DFT results

* Al₇As₄Sb₃ [R3]: LDA formation energy -0.3 eV/atom
* TaNbAu₈ [P4/m]: MACE-MPA-0 (machine-learned potential) formation energy 0.0 eV/atom
* PbHfS₃ [R3m]: RPA@r2SCAN formation energy -1.3 eV/atom
* H8Fe3P2O12 [P21/c]: r²SCAN formation energy -1.5 eV/atom
* Ni₂Cu₇ [P3̄1m]: PBEsol formation energy 0.0 eV/atom
* FeAu [R3̄m], ferromagnetic: WC formation energy 0.3 eV/atom
* As₃NbO₇ [C222₁]: r²SCAN (remark: doubtful: it includes the strain energy of another functional's geometry) formation energy -1.6 eV/atom
* RuPtPdCu [F4̄3m]: r2SCAN+rVV10 formation energy 0.2 eV/atom
* RuNiSi [P4/nmm]: r²SCAN formation energy -0.4 eV/atom
* Y₃Pd₃Zn₂Cd [Amm2]: vdW-DF-C09 (remark: doubtful: it includes the strain energy of another functional's geometry) formation energy -0.8 eV/atom
* In₂AsSb [P4/nmm], initial space group Pmmn: SevenNet-0 (machine-learned potential) formation energy 0.0 eV/atom
* KAlS2 [C2]: LDA (remark: doubtful: it includes the strain energy of another functional's geometry) formation energy -1.3 eV/atom